Q: What does HSE give for Ge$_{3}$AsP$_{2}$ (space group C2/m)?
A: The calculated least direct gap is 1.57 eV.

Q: What does HSE give for Sn$_{2}$Te$_{3}$ (space group Pnma)?
A: The formation energy is -0.17 eV per atom.

Task: estimate the r2SCAN+U result for Ni3SeO6 (space group R3).
Answer: largest atomic moment 1.68 μB, magnetisation 0.00 T and lead of parallel spins over the best other order -14 meV per magnetic atom

Q: What does r2SCAN+U give for Cr$_{2}$SiO$_{4}$ (chromous orthosilicate) (space group Fddd)?
A: The free path beyond which half of the heat is carried at 600 K by the Boltzmann equation in r2SCAN+U is 16.4 nm and the share of the heat-carrying phonons' scattering that is by four-phonon collisions at 600 K by the Boltzmann equation in r2SCAN+U is 20.1 %.

Task: estimate the r²SCAN result for the Ta$_{4}$SiB (101) surface (space group P4/mcc).
Answer: work function 3.70 eV

Task: estimate the HSE result for Ag2InBS4 (space group I-4).
Answer: calculated band gap 2.20 eV

Q: What does r²SCAN give for IrSbS (space group Pca2$_{1}$)?
A: The lattice thermal conductivity along a at 300 K by the Boltzmann equation in r2SCAN is 21.47 W/(m K), the lattice thermal conductivity along b at 300 K by the Boltzmann equation in r2SCAN is 19.39 W/(m K), the lattice thermal conductivity along c at 300 K by the Boltzmann equation in r2SCAN is 22.55 W/(m K), the free path beyond which half of the heat is carried at 300 K by the Boltzmann equation in r2SCAN is 113.0 nm, the mean lattice thermal conductivity with one isotope of each element at 300 K by the Boltzmann equation in r2SCAN is 21.50 W/(m K) and the share of the heat-carrying phonons' scattering that is by four-phonon collisions at 300 K by the Boltzmann equation in r2SCAN is 3.1 %.

Q: What does r²SCAN give for ScTi2N (space group Cmmm)?
A: The shear modulus is 74 GPa and the Young's modulus is 187 GPa.

Q: What does r²SCAN give for the ThRhSi$_{3}$ (100) surface (space group I4mm)?
A: The surface energy is 1.36 J/m².

Q: What does r2SCANh give for Ba3SnN (space group P63/mmc)?
A: The density is 5.22 g/cm³ and the energy above competing phases is 26 meV/atom.

Task: estimate the first-order quasi-harmonic phonons in HSE06 (with r2SCAN's k-mesh correction) result for Ca$_{2}$LaTaO$_{6}$ (space group Pc).
Answer: volume at 300 K with vibrations by HSE06 13.79 Å³ per atom and share of the positive part of the expansion at 300 K that modes with a negative Grüneisen parameter cancel, by HSE06 0.00 %

Task: estimate the r2SCAN+U result for the (100) surface of LiCaP (space group Pnma).
Answer: surface energy 0.95 J/m²

Task: estimate the r²SCAN result for TiTaSe (space group P4/nmm).
Answer: bulk modulus 55 GPa

Task: estimate the r2SCAN+rVV10 result for In$_{2}$Te$_{2}$S (space group R3m).
Answer: shear modulus 11 GPa and Young's modulus 29 GPa

Q: What does r2SCAN+U give for In3VO6 (space group Ibca)?
A: The density is 6.56 g/cm³.

Task: estimate the r²SCAN result for CeCoZn$_{2}$ (space group Cmcm) (remark: the magnetic order is undecided).
Answer: net magnetic moment 0.01 μB per atom